Relaxed structures from a DFT study of CH3 on Se's site in free-standing monolayer 2H-MoSe2

They can include metastable forms and reference structures, such as a clean host or a free molecule. Learned potentials proposed many of the starting structures, and made any amorphous part.

A slab (CH3Mo36Se71, net moment 1 μB), relaxed in HSE06:
111
Lattice="19.6876 0 0 -9.8438 17.05 0 0 0 19" pbc="T T F"
Se 6.553 1.893 7.435
Se 9.833 1.893 7.424
Se 13.105 1.89 7.412
Se 16.363 1.874 7.372
Se 4.907 4.736 7.445
Se 8.189 4.739 7.431
Se 11.468 4.739 7.418
Se 14.75 4.742 7.407
Se -1.649 4.795 7.374
Se -3.293 7.604 7.414
Se 0.004 7.577 7.439
Se 6.551 7.579 7.442
Se 9.831 7.584 7.431
Se 13.112 7.59 7.42
Se -4.933 10.436 7.43
Se -1.643 10.425 7.433
Se 1.639 10.417 7.443
Se 4.917 10.417 7.447
Se 8.197 10.425 7.445
Se 11.473 10.431 7.439
Se -3.289 13.267 7.437
Se -0.003 13.261 7.435
Se 3.282 13.259 7.441
Se -4.933 16.104 7.444
Se -1.647 16.102 7.432
Se 1.637 16.099 7.429
Se 4.927 16.098 7.438
Se -0.017 1.9 7.459
Se 3.257 1.894 7.472
Se 1.632 4.689 7.478
Se 3.271 7.563 7.453
Se -6.579 13.278 7.45
Se 6.568 13.268 7.452
Se 9.841 13.272 7.456
Se -8.234 16.129 7.484
Se 8.241 16.119 7.479
Mo 17.977 2.889 8.963
Mo 16.392 5.703 9.049
Mo 3.287 -0.002 9.111
Mo 6.56 -0.001 9.087
Mo 9.84 0.001 9.078
Mo 13.12 0.005 9.075
Mo 16.413 0.002 9.086
Mo 4.926 2.844 9.094
Mo 8.199 2.842 9.079
Mo 11.476 2.843 9.069
Mo 14.75 2.838 9.05
Mo -0.007 5.681 9.09
Mo 3.271 5.667 9.107
Mo 6.554 5.683 9.09
Mo 9.835 5.685 9.076
Mo 13.113 5.689 9.061
Mo -1.649 8.528 9.078
Mo 1.634 8.525 9.095
Mo 4.914 8.521 9.096
Mo 8.196 8.526 9.089
Mo 11.475 8.529 9.079
Mo 14.755 8.535 9.071
Mo -3.287 11.371 9.083
Mo -0.004 11.368 9.087
Mo 3.276 11.367 9.094
Mo 6.558 11.367 9.097
Mo 9.838 11.371 9.098
Mo 13.117 11.374 9.089
Mo -4.925 14.212 9.094
Mo -1.644 14.21 9.084
Mo 1.638 14.21 9.085
Mo 4.918 14.211 9.093
Mo 8.207 14.209 9.112
Mo 11.474 14.214 9.115
Mo 0.007 0.052 9.156
Mo 1.611 2.784 9.15
Se 6.572 1.894 10.737
Se 9.844 1.897 10.725
Se 13.124 1.904 10.717
Se 16.424 1.923 10.697
Se -1.667 4.734 10.698
Se 4.923 4.735 10.75
Se 8.203 4.735 10.731
Se 11.482 4.738 10.718
Se 14.759 4.738 10.697
Se -3.296 7.578 10.718
Se -0.014 7.578 10.737
Se 3.271 7.572 10.748
Se 6.558 7.576 10.742
Se 9.84 7.575 10.731
Se 13.12 7.575 10.72
Se -4.927 10.42 10.731
Se -1.648 10.418 10.732
Se 1.632 10.421 10.742
Se 4.914 10.417 10.745
Se 8.197 10.416 10.744
Se 11.482 10.415 10.738
Se -6.56 13.258 10.748
Se -3.28 13.26 10.737
Se -0.003 13.264 10.735
Se 3.274 13.266 10.741
Se 6.551 13.259 10.749
Se -1.638 16.105 10.733
Se 1.639 16.109 10.728
Se 4.915 16.115 10.732
H -0.452 1.068 10.777
C 0.346 1.875 10.781
Se 3.32 1.891 10.754
Se 1.616 4.718 10.753
Se 9.84 13.253 10.762
Se -8.19 16.101 10.767
Se -4.91 16.099 10.751
Se 8.175 16.096 10.761
H -0.301 2.672 11.149
H 0.961 1.57 11.628

A slab (CH3Mo36Se71, charge -1, net moment 2 μB), relaxed in HSE06:
111
Lattice="19.6876 0 0 -9.8438 17.05 0 0 0 19" pbc="T T F"
Se 3.316 1.884 7.358
Se 6.578 1.889 7.402
Se 9.853 1.891 7.419
Se 13.136 1.893 7.436
Se 4.92 4.739 7.405
Se 8.207 4.735 7.41
Se 11.49 4.733 7.423
Se 14.773 4.732 7.438
Se 1.629 4.776 7.384
Se -3.275 7.569 7.435
Se -0.007 7.571 7.436
Se 3.277 7.592 7.41
Se 6.56 7.581 7.41
Se 9.845 7.577 7.414
Se 13.13 7.574 7.423
Se -4.914 10.414 7.419
Se -1.637 10.415 7.427
Se 1.637 10.42 7.423
Se 4.916 10.423 7.416
Se 8.199 10.42 7.41
Se 11.488 10.417 7.41
Se -6.55 13.25 7.402
Se -3.272 13.255 7.415
Se 0.004 13.259 7.424
Se 3.279 13.264 7.424
Se 6.548 13.257 7.411
Se 9.841 13.261 7.405
Se -8.177 16.078 7.359
Se -4.911 16.096 7.406
Se -1.63 16.098 7.415
Se 1.647 16.102 7.427
Se 4.924 16.112 7.436
Se 8.163 16.092 7.385
Se -0.01 1.9 7.468
Se 16.445 1.913 7.489
Se -1.638 4.693 7.488
Mo 3.284 -0.001 9.042
Mo 4.93 2.831 9.041
Mo 1.7 2.865 8.975
Mo 3.279 5.697 9.049
Mo -8.19 14.206 9.042
Mo 8.19 14.203 9.049
Mo 9.853 16.986 8.975
Mo 16.399 0.002 9.097
Mo 8.206 2.84 9.061
Mo 11.484 2.84 9.075
Mo 14.759 2.848 9.097
Mo -0.006 5.689 9.097
Mo 6.564 5.684 9.054
Mo 9.843 5.683 9.064
Mo 13.124 5.684 9.078
Mo 16.397 5.687 9.096
Mo -4.921 8.526 9.074
Mo -1.639 8.529 9.084
Mo 1.641 8.529 9.074
Mo 4.92 8.528 9.063
Mo 8.201 8.526 9.06
Mo 11.484 8.526 9.064
Mo -6.559 11.365 9.061
Mo -3.278 11.367 9.071
Mo 0.001 11.367 9.075
Mo 3.279 11.368 9.071
Mo 6.559 11.367 9.063
Mo 9.844 11.365 9.054
Mo -4.916 14.202 9.057
Mo -1.638 14.207 9.069
Mo 1.64 14.207 9.075
Mo 4.919 14.206 9.074
Mo -3.273 17.048 9.057
Mo 0.002 17.047 9.071
Mo 3.278 17.047 9.084
Mo -1.613 2.826 9.198
Se 3.266 1.893 10.687
Se 6.558 1.893 10.704
Se 9.838 1.894 10.718
Se 13.112 1.892 10.734
Se 1.653 4.708 10.695
Se 4.917 4.729 10.69
Se 8.197 4.735 10.709
Se 11.477 4.738 10.721
Se 14.752 4.744 10.743
Se -3.286 7.59 10.734
Se 0.006 7.587 10.735
Se 3.285 7.573 10.714
Se 6.562 7.575 10.708
Se 9.84 7.58 10.711
Se 13.12 7.584 10.72
Se -4.924 10.425 10.718
Se -1.641 10.426 10.728
Se 1.643 10.421 10.723
Se 4.923 10.418 10.715
Se 8.205 10.422 10.708
Se 11.482 10.425 10.709
Se -6.564 13.266 10.704
Se -3.283 13.264 10.716
Se -0.002 13.262 10.723
Se 3.281 13.258 10.724
Se 6.568 13.26 10.715
Se 9.848 13.269 10.691
Se -8.209 16.117 10.688
Se -4.925 16.105 10.698
Se -1.644 16.103 10.716
Se 1.635 16.1 10.728
Se 4.917 16.093 10.736
Se 8.233 16.106 10.696
Se 16.367 1.888 10.759
Se -1.655 4.773 10.758
H 0.568 1.57 10.87
C -0.373 2.11 11.015
H 18.706 1.453 11.639
H -0.115 2.965 11.642

A slab (CH3Mo36Se71, charge -1), relaxed in HSE06:
111
Lattice="19.6876 0 0 -9.8438 17.05 0 0 0 19" pbc="T T F"
Se 16.338 1.871 7.303
Se -1.645 4.78 7.334
Se 0.01 1.896 7.405
Se 6.557 1.889 7.406
Se 9.832 1.891 7.389
Se 13.097 1.889 7.368
Se 4.908 4.734 7.418
Se 8.19 4.739 7.403
Se 11.467 4.741 7.384
Se 14.748 4.745 7.362
Se -3.289 7.599 7.378
Se 0.005 7.567 7.405
Se 3.272 7.556 7.429
Se 6.553 7.582 7.417
Se 9.833 7.59 7.405
Se 13.114 7.594 7.391
Se -4.93 10.433 7.404
Se -1.641 10.42 7.402
Se 1.641 10.41 7.414
Se 4.921 10.42 7.42
Se 8.201 10.434 7.422
Se 11.476 10.438 7.418
Se -6.573 13.279 7.427
Se -3.288 13.262 7.41
Se -0.003 13.254 7.403
Se 3.281 13.253 7.407
Se 6.581 13.282 7.427
Se 9.846 13.284 7.435
Se -4.93 16.1 7.419
Se -1.648 16.096 7.401
Se 1.63 16.092 7.388
Se 4.915 16.091 7.384
Se 3.259 1.889 7.459
Se 1.635 4.674 7.461
Se -8.24 16.144 7.485
Se 8.259 16.144 7.461
Mo 17.97 2.834 8.872
Mo 13.114 -0.001 9.027
Mo 16.377 0.027 9.022
Mo 8.204 2.839 9.048
Mo 11.476 2.841 9.031
Mo 14.748 2.837 8.999
Mo 9.837 5.687 9.045
Mo 13.113 5.688 9.024
Mo 16.394 5.693 9.003
Mo -4.926 8.53 9.041
Mo -1.646 8.522 9.044
Mo 1.636 14.206 9.049
Mo -0.003 17.047 9.042
Mo 1.613 2.752 9.148
Mo 4.94 2.843 9.068
Mo -0.016 5.675 9.051
Mo 3.278 5.662 9.083
Mo 6.556 5.683 9.062
Mo 1.631 8.519 9.066
Mo 4.915 8.523 9.069
Mo 8.198 8.531 9.063
Mo 11.478 8.532 9.052
Mo -6.563 11.373 9.066
Mo -3.283 11.365 9.055
Mo -0.003 11.363 9.056
Mo 3.276 11.365 9.063
Mo 6.559 11.376 9.07
Mo 9.841 11.38 9.076
Mo -8.203 14.207 9.095
Mo -4.918 14.208 9.071
Mo -1.64 14.204 9.054
Mo 4.914 14.215 9.055
Mo 8.218 14.223 9.089
Mo -6.537 17.044 9.095
Mo -3.278 17.043 9.06
Mo 0.024 0.119 9.158
Se 16.438 1.924 10.648
Se -1.666 4.665 10.631
Se 3.344 1.887 10.734
Se 6.583 1.89 10.709
Se 9.851 1.893 10.69
Se 13.131 1.899 10.671
Se 1.611 4.718 10.722
Se 4.928 4.733 10.725
Se 8.207 4.733 10.699
Se 11.487 4.735 10.682
Se 14.764 4.729 10.651
Se -3.286 7.559 10.682
Se -0.02 7.562 10.702
Se 3.27 7.57 10.718
Se 6.56 7.578 10.713
Se 9.843 7.576 10.702
Se 13.125 7.57 10.688
Se -4.92 10.411 10.703
Se -1.644 10.408 10.7
Se 1.633 10.416 10.712
Se 4.916 10.422 10.715
Se 8.197 10.423 10.717
Se 11.485 10.418 10.713
Se -6.55 13.255 10.729
Se -3.272 13.253 10.709
Se 0.001 13.259 10.703
Se 3.274 13.267 10.706
Se 6.553 13.277 10.716
Se 9.841 13.267 10.742
Se -8.184 16.105 10.746
Se -4.896 16.092 10.731
Se -1.63 16.1 10.701
Se 1.642 16.108 10.689
Se 4.914 16.126 10.683
Se 8.157 16.14 10.724
H -0.392 1.091 10.855
C 0.452 1.836 10.869
H -0.148 2.673 11.216
H 1.082 1.499 11.697

A slab (CH3Mo36Se71, charge -2, net moment 1 μB), relaxed in HSE06:
111
Lattice="19.6876 0 0 -9.8438 17.05 0 0 0 19" pbc="T T F"
Se 0.026 1.879 7.281
Se 3.322 1.883 7.255
Se 6.582 1.886 7.31
Se 9.852 1.889 7.335
Se 13.135 1.894 7.347
Se 4.919 4.737 7.316
Se 8.203 4.734 7.328
Se 11.483 4.732 7.347
Se 1.624 4.768 7.292
Se -3.277 7.573 7.345
Se 3.27 7.587 7.332
Se 6.555 7.582 7.329
Se 9.842 7.579 7.335
Se 13.128 7.582 7.346
Se -4.913 10.416 7.335
Se -1.636 10.41 7.348
Se 1.636 10.416 7.342
Se 4.914 10.423 7.336
Se 8.195 10.423 7.329
Se 11.486 10.42 7.328
Se -6.546 13.249 7.31
Se -3.267 13.253 7.327
Se 0.008 13.257 7.339
Se 3.281 13.266 7.342
Se 6.549 13.265 7.331
Se 9.842 13.263 7.316
Se -8.173 16.073 7.254
Se -4.903 16.092 7.307
Se -1.625 16.095 7.328
Se 1.651 16.103 7.348
Se 8.167 16.099 7.29
Se 14.755 4.742 7.354
Se -0.016 7.557 7.353
Se 4.932 16.126 7.353
Se 16.49 1.954 7.46
Se -1.653 4.632 7.463
Mo 1.676 2.846 8.863
Mo 4.934 2.828 8.945
Mo -8.186 14.205 8.945
Mo -6.554 17.045 8.934
Mo 9.858 17.016 8.861
Mo 13.127 0.003 9.003
Mo 8.203 2.835 8.975
Mo 11.479 2.83 8.994
Mo 14.71 2.882 9.021
Mo 0.005 5.68 9.012
Mo 3.274 5.681 8.962
Mo 6.557 5.682 8.97
Mo 9.834 5.684 8.983
Mo 13.112 5.691 8.999
Mo 16.341 5.717 9.021
Mo -4.915 8.537 8.994
Mo -1.643 8.522 9.003
Mo 1.632 8.524 8.991
Mo 4.915 8.527 8.981
Mo 8.197 8.528 8.978
Mo 11.479 8.533 8.983
Mo -6.557 11.371 8.975
Mo -3.278 11.369 8.986
Mo 0.002 11.368 8.993
Mo 3.278 11.368 8.989
Mo 6.557 11.371 8.981
Mo 9.842 11.371 8.97
Mo -4.912 14.204 8.964
Mo -1.635 14.205 8.982
Mo 1.641 14.206 8.992
Mo 4.918 14.215 8.991
Mo 8.201 14.214 8.961
Mo -3.272 17.044 8.964
Mo 0 17.046 8.986
Mo 6.568 17.045 9.012
Mo -1.405 2.702 9.164
Se 3.249 1.889 10.576
Se 6.551 1.888 10.614
Se 9.832 1.891 10.635
Se 16.392 1.913 10.65
Se -1.668 4.737 10.647
Se 1.642 4.68 10.606
Se 4.912 4.718 10.603
Se 8.19 4.732 10.624
Se 11.467 4.736 10.638
Se 3.276 7.561 10.627
Se 6.556 7.573 10.624
Se 9.836 7.582 10.629
Se 13.116 7.594 10.638
Se -4.925 10.433 10.635
Se -1.641 10.423 10.641
Se 1.641 10.416 10.64
Se 4.921 10.419 10.633
Se 8.204 10.427 10.624
Se 11.481 10.433 10.623
Se -6.562 13.275 10.614
Se -3.283 13.267 10.628
Se -0.001 13.262 10.64
Se 3.284 13.262 10.64
Se 6.575 13.273 10.626
Se 9.854 13.279 10.602
Se -8.216 16.134 10.575
Se -4.931 16.108 10.6
Se -1.647 16.102 10.628
Se 1.638 16.101 10.641
Se 8.253 16.128 10.605
Se 13.106 1.891 10.664
Se 14.735 4.753 10.671
Se -3.289 7.599 10.666
Se 0.001 7.57 10.654
Se 4.929 16.104 10.653
H 0.571 1.577 11.105
C -0.374 2.112 11.147
H 18.638 1.486 11.737
H -0.19 3.008 11.746

A slab (CH3Mo36Se71, charge -2, net moment 1 μB), relaxed in HSE06:
111
Lattice="19.6876 0 0 -9.8438 17.05 0 0 0 19" pbc="T T F"
Se 3.335 1.868 7.277
Se -0.018 1.963 7.306
Se 4.931 4.742 7.343
Se 1.641 4.797 7.306
Se 6.578 1.883 7.357
Se 9.852 1.888 7.377
Se 13.136 1.887 7.397
Se -1.645 4.694 7.441
Se 8.213 4.735 7.369
Se 11.494 4.735 7.39
Se 14.777 4.737 7.402
Se -3.271 7.563 7.409
Se -0.008 7.579 7.383
Se 3.285 7.606 7.356
Se 6.567 7.589 7.374
Se 9.85 7.585 7.39
Se 13.135 7.578 7.401
Se -4.911 10.411 7.4
Se -1.637 10.414 7.396
Se 1.64 10.426 7.385
Se 4.924 10.432 7.388
Se 8.205 10.432 7.403
Se 11.493 10.424 7.405
Se -6.551 13.252 7.38
Se -3.277 13.252 7.393
Se 0.005 13.257 7.388
Se 3.288 13.267 7.4
Se 6.557 13.268 7.397
Se 9.837 13.266 7.422
Se -4.934 16.086 7.37
Se -1.635 16.092 7.375
Se 1.651 16.098 7.391
Se 4.947 16.106 7.413
Se 16.439 1.894 7.453
Se -8.313 16.131 7.483
Se 8.278 16.148 7.513
Mo 1.694 2.841 8.838
Mo 3.293 0.024 9.004
Mo 4.922 2.835 8.981
Mo 8.204 2.836 9.016
Mo 11.481 2.835 9.035
Mo 0.009 5.689 9.027
Mo 3.291 5.703 8.98
Mo 6.565 5.682 9.007
Mo 9.844 5.681 9.029
Mo 13.129 5.682 9.047
Mo -1.631 8.525 9.048
Mo 1.643 8.527 9.025
Mo 4.919 8.528 9.024
Mo 8.201 8.524 9.035
Mo 11.491 8.523 9.045
Mo -3.271 11.361 9.047
Mo 0.003 11.367 9.041
Mo 3.279 11.365 9.04
Mo -4.919 14.202 9.037
Mo -1.634 14.206 9.034
Mo 1.638 14.206 9.041
Mo -3.281 17.041 9.013
Mo -0.001 17.046 9.029
Mo 3.283 17.042 9.049
Mo 16.39 0.003 9.09
Mo -0.028 0.306 9.148
Mo -1.579 2.778 9.134
Mo 14.75 2.855 9.055
Mo 16.4 5.678 9.067
Mo -4.911 8.521 9.052
Mo -6.541 11.366 9.05
Mo 6.55 11.373 9.05
Mo 9.849 11.359 9.056
Mo -8.166 14.142 9.062
Mo 4.922 14.207 9.06
Mo 8.174 14.155 9.078
Se 3.222 1.917 10.626
Se 1.661 4.671 10.596
Se 4.911 4.727 10.631
Se 6.54 1.894 10.652
Se 9.831 1.891 10.675
Se 13.11 1.891 10.694
Se 16.355 1.9 10.716
Se -1.618 4.741 10.705
Se 8.192 4.73 10.665
Se 11.477 4.731 10.683
Se 14.758 4.739 10.711
Se -3.269 7.578 10.704
Se 0.018 7.568 10.685
Se 3.28 7.561 10.664
Se 6.555 7.566 10.669
Se 9.84 7.573 10.683
Se 13.128 7.576 10.696
Se -4.908 10.415 10.699
Se -1.63 10.419 10.697
Se 1.642 10.411 10.685
Se 4.914 10.407 10.688
Se 8.199 10.412 10.692
Se 11.497 10.415 10.697
Se 6.538 13.244 10.731
Se 9.848 13.25 10.713
Se -6.529 13.251 10.721
Se -3.274 13.266 10.687
Se -0.001 13.26 10.689
Se 3.272 13.255 10.694
Se -8.212 16.118 10.673
Se -4.937 16.121 10.665
Se -1.649 16.106 10.674
Se 1.632 16.101 10.688
Se 4.91 16.095 10.721
Se 8.223 16.104 10.713
H 0.378 1.158 10.897
C -0.449 1.925 10.916
H 0.133 2.756 11.303
H 18.589 1.568 11.723

A slab (CH3Mo36Se71, charge +1), relaxed in rev-vdW-DF2:
111
Lattice="19.8217 0 0 -9.9108 17.1661 0 0 0 19" pbc="T T F"
Se -0.009 1.902 7.515
Se 3.28 1.916 7.544
Se 6.599 1.912 7.529
Se 9.911 1.912 7.526
Se 13.223 1.914 7.535
Se 1.647 4.743 7.544
Se 4.952 4.766 7.53
Se 8.257 4.77 7.526
Se 11.563 4.77 7.529
Se 14.868 4.767 7.537
Se -3.304 7.62 7.533
Se 0.001 7.622 7.529
Se 3.304 7.62 7.529
Se 6.607 7.627 7.526
Se 9.91 7.629 7.525
Se 13.212 7.627 7.528
Se -4.958 10.489 7.525
Se -1.652 10.487 7.525
Se 1.656 10.488 7.525
Se 4.959 10.489 7.526
Se 8.261 10.49 7.529
Se 11.56 10.489 7.528
Se -6.616 13.355 7.533
Se -3.306 13.353 7.525
Se 0.003 13.353 7.523
Se 3.312 13.355 7.528
Se 6.617 13.356 7.535
Se 9.911 13.353 7.537
Se -4.961 16.217 7.529
Se -1.652 16.217 7.525
Se 1.659 16.218 7.528
Se 4.97 16.221 7.537
Se 16.543 1.924 7.563
Se -1.653 4.748 7.551
Se -8.278 16.221 7.551
Se 8.286 16.225 7.563
Mo 0.018 0.045 9.239
Mo 3.298 0.002 9.207
Mo 6.604 0.004 9.199
Mo 9.912 0.004 9.198
Mo 13.221 0.005 9.205
Mo 16.53 0.007 9.22
Mo 1.602 2.832 9.219
Mo -1.604 2.855 9.239
Mo 4.947 2.865 9.207
Mo 8.256 2.863 9.2
Mo 11.563 2.864 9.202
Mo 14.868 2.87 9.219
Mo -0.001 5.716 9.207
Mo 3.303 5.713 9.207
Mo 6.605 5.721 9.201
Mo 9.909 5.723 9.2
Mo 13.213 5.723 9.206
Mo 16.514 5.717 9.217
Mo -1.651 8.58 9.201
Mo 1.653 8.579 9.199
Mo 4.956 8.579 9.2
Mo 8.259 8.581 9.2
Mo 11.56 8.582 9.2
Mo 14.863 8.582 9.2
Mo -3.305 11.443 9.197
Mo 0.002 11.443 9.195
Mo 3.308 11.444 9.198
Mo 6.61 11.442 9.202
Mo 9.911 11.443 9.206
Mo 13.212 11.442 9.2
Mo -4.958 14.308 9.201
Mo -1.651 14.307 9.195
Mo 1.656 14.307 9.197
Mo 4.963 14.309 9.205
Mo 8.267 14.302 9.219
Mo 11.556 14.304 9.217
C 0.077 1.952 10.635
Se 3.297 1.906 10.88
Se 6.606 1.909 10.874
Se 9.908 1.909 10.873
Se 13.206 1.909 10.881
Se 16.503 1.906 10.892
Se -1.649 4.798 10.892
Se 1.647 4.764 10.88
Se 4.958 4.77 10.88
Se 8.258 4.769 10.874
Se 11.557 4.771 10.876
Se 14.856 4.776 10.891
Se -3.306 7.638 10.877
Se 0.003 7.633 10.875
Se 3.304 7.628 10.874
Se 6.607 7.628 10.874
Se 9.909 7.628 10.875
Se 13.211 7.632 10.876
Se -4.955 10.491 10.872
Se -1.651 10.492 10.869
Se 1.654 10.491 10.869
Se 4.955 10.487 10.873
Se 8.258 10.485 10.876
Se 11.564 10.486 10.876
Se -6.601 13.345 10.877
Se 6.604 13.343 10.881
Se 9.913 13.339 10.891
Se -3.301 13.352 10.869
Se 0.001 13.352 10.868
Se 3.305 13.351 10.872
Se -8.232 16.2 10.892
Se -4.951 16.213 10.875
Se -1.651 16.214 10.869
Se 1.652 16.214 10.872
Se 4.954 16.212 10.883
Se 8.251 16.2 10.892
H -0.05 0.876 11.014
H -0.918 2.38 11.014
H 0.687 2.304 11.485

A slab (CH3Mo36Se71, net moment 1 μB), relaxed in rev-vdW-DF2:
111
Lattice="19.8217 0 0 -9.9108 17.1661 0 0 0 19" pbc="T T F"
Se -0.007 1.91 7.422
Se 3.287 1.904 7.444
Se 6.605 1.904 7.406
Se 9.908 1.906 7.397
Se 13.204 1.906 7.388
Se 16.489 1.902 7.35
Se 1.645 4.714 7.449
Se -1.663 4.808 7.353
Se 4.945 4.765 7.415
Se 8.251 4.769 7.403
Se 11.553 4.771 7.392
Se 14.855 4.773 7.382
Se -3.311 7.649 7.388
Se 0.006 7.62 7.409
Se 3.297 7.61 7.422
Se 6.601 7.628 7.412
Se 9.904 7.634 7.403
Se 13.206 7.639 7.394
Se -4.961 10.503 7.403
Se -1.65 10.492 7.404
Se 1.656 10.484 7.412
Se 4.956 10.486 7.416
Se 8.259 10.496 7.415
Se 11.558 10.501 7.411
Se 0.004 13.349 7.406
Se 3.311 13.349 7.41
Se -6.616 13.366 7.422
Se -3.305 13.354 7.409
Se 6.62 13.36 7.42
Se 9.916 13.363 7.427
Se -4.96 16.212 7.417
Se -1.652 16.21 7.405
Se 1.656 16.209 7.4
Se 4.969 16.212 7.408
Se -8.284 16.238 7.459
Se 8.306 16.234 7.45
Mo 18.121 2.892 8.969
Mo 16.507 5.736 9.048
Mo 9.915 0 9.072
Mo 13.217 0.005 9.069
Mo 16.531 0.016 9.075
Mo 1.623 2.791 9.144
Mo 4.967 2.861 9.087
Mo 8.262 2.859 9.074
Mo 11.561 2.862 9.066
Mo 14.86 2.859 9.051
Mo -0.012 5.709 9.081
Mo 3.297 5.702 9.099
Mo 6.603 5.719 9.083
Mo 9.907 5.723 9.071
Mo 13.207 5.726 9.06
Mo -4.961 8.59 9.068
Mo -1.655 8.581 9.072
Mo 1.649 8.578 9.086
Mo 4.951 8.576 9.087
Mo 8.256 8.583 9.082
Mo 11.559 8.586 9.075
Mo -6.61 11.449 9.084
Mo -3.303 11.445 9.077
Mo 0.002 11.442 9.079
Mo 3.304 11.443 9.085
Mo 6.608 11.445 9.088
Mo 9.91 11.448 9.092
Mo -8.262 14.309 9.11
Mo -4.952 14.306 9.09
Mo -1.648 14.304 9.078
Mo 1.656 14.306 9.077
Mo 4.959 14.309 9.084
Mo 8.269 14.307 9.104
Mo -6.594 17.162 9.106
Mo -3.3 17.163 9.082
Mo 0.018 0.066 9.152
Se 9.917 1.908 10.743
Se 13.22 1.915 10.737
Se 16.548 1.935 10.72
Se -1.675 4.757 10.718
Se 8.262 4.766 10.748
Se 11.564 4.77 10.738
Se 14.862 4.77 10.721
Se -3.311 7.627 10.737
Se -0.01 7.62 10.75
Se 9.911 7.627 10.748
Se 13.213 7.627 10.74
Se -4.955 10.488 10.749
Se -1.652 10.485 10.748
Se -1.642 16.212 10.749
Se 1.658 16.217 10.744
Se 4.96 16.228 10.745
H -0.448 1.062 10.82
C 0.346 1.881 10.794
Se 3.35 1.902 10.771
Se 6.624 1.905 10.754
Se 1.631 4.743 10.766
Se 4.96 4.765 10.765
Se 3.297 7.62 10.761
Se 6.607 7.626 10.756
Se 1.65 10.488 10.756
Se 4.953 10.487 10.758
Se 8.257 10.487 10.759
Se 11.564 10.486 10.755
Se -6.598 13.347 10.766
Se -3.295 13.347 10.754
Se 9.912 13.345 10.778
Se 0.004 13.351 10.75
Se 3.304 13.355 10.754
Se 6.601 13.35 10.763
Se -8.241 16.211 10.784
Se -4.937 16.206 10.769
Se 8.237 16.207 10.776
H -0.3 2.698 11.146
H 0.98 1.596 11.65

A slab (CH3Mo36Se71, charge -1, net moment 2 μB), relaxed in rev-vdW-DF2:
111
Lattice="19.8217 0 0 -9.9108 17.1661 0 0 0 19" pbc="T T F"
Se -0.012 1.915 7.429
Se 3.316 1.913 7.353
Se 6.612 1.907 7.385
Se 9.916 1.905 7.4
Se 13.228 1.905 7.413
Se 1.649 4.795 7.372
Se 4.952 4.772 7.389
Se 8.261 4.767 7.393
Se 11.57 4.765 7.403
Se 14.878 4.762 7.416
Se -3.295 7.619 7.413
Se -0.005 7.621 7.415
Se 3.3 7.641 7.395
Se 6.604 7.633 7.394
Se 9.912 7.628 7.396
Se 13.221 7.625 7.403
Se -4.95 10.487 7.399
Se -1.65 10.487 7.405
Se 1.648 10.491 7.403
Se 4.95 10.494 7.399
Se 8.254 10.491 7.393
Se 11.564 10.489 7.392
Se -6.603 13.347 7.384
Se -3.3 13.35 7.395
Se 6.596 13.349 7.394
Se 0.001 13.351 7.402
Se 3.301 13.355 7.403
Se 9.906 13.352 7.387
Se -8.257 16.198 7.351
Se -4.959 16.215 7.388
Se -1.649 16.211 7.395
Se 1.655 16.213 7.405
Se 4.961 16.221 7.414
Se 8.235 16.202 7.372
Se 16.562 1.923 7.465
Se -1.643 4.724 7.464
Mo 3.286 0.01 9.045
Mo 1.675 2.884 8.994
Mo -8.255 14.306 9.049
Mo 9.904 17.134 8.993
Mo 6.607 0 9.06
Mo 4.956 2.857 9.05
Mo 8.257 2.859 9.065
Mo 11.563 2.858 9.076
Mo 14.864 2.864 9.096
Mo 0.006 5.722 9.095
Mo 3.301 5.733 9.059
Mo 6.607 5.723 9.061
Mo 9.911 5.721 9.068
Mo 13.217 5.72 9.079
Mo 16.514 5.722 9.096
Mo -4.953 8.584 9.075
Mo -1.649 8.587 9.084
Mo 1.651 8.587 9.077
Mo 4.953 8.586 9.069
Mo 8.257 8.584 9.065
Mo 11.564 8.583 9.067
Mo -6.607 11.446 9.064
Mo -3.302 11.447 9.072
Mo -0.001 11.446 9.076
Mo 3.3 11.446 9.074
Mo 6.604 11.445 9.068
Mo 9.91 11.443 9.06
Mo -4.956 14.305 9.059
Mo -1.653 14.306 9.069
Mo 1.65 14.306 9.076
Mo 4.952 14.304 9.076
Mo 8.249 14.301 9.057
Mo -0.002 17.164 9.072
Mo 3.302 17.162 9.084
Mo 6.611 17.161 9.094
Mo -1.6 2.832 9.194
Se 3.274 1.914 10.717
Se 6.596 1.906 10.732
Se 9.904 1.907 10.742
Se 1.661 4.741 10.731
Se 4.951 4.764 10.724
Se 8.254 4.767 10.736
Se 11.558 4.768 10.744
Se 3.304 7.627 10.743
Se 6.606 7.627 10.736
Se 9.909 7.63 10.737
Se 13.212 7.633 10.744
Se -4.959 10.497 10.741
Se 1.651 10.493 10.748
Se 4.955 10.491 10.742
Se 8.261 10.493 10.736
Se 11.561 10.495 10.735
Se -6.612 13.361 10.731
Se -3.31 13.358 10.74
Se -0.005 13.354 10.746
Se 3.302 13.351 10.747
Se 6.61 13.352 10.742
Se 9.913 13.357 10.722
Se -8.279 16.232 10.716
Se -4.974 16.223 10.72
Se -1.661 16.214 10.74
Se 8.288 16.218 10.73
Se 13.205 1.903 10.757
Se 16.491 1.898 10.778
Se -1.658 4.798 10.779
Se 14.86 4.772 10.765
Se -3.305 7.64 10.757
Se 0.006 7.634 10.757
Se -1.654 10.498 10.75
Se 1.645 16.21 10.75
Se 4.955 16.205 10.757
H 0.608 1.553 10.895
C -0.341 2.105 11.019
H 18.857 1.452 11.649
H -0.08 2.973 11.645
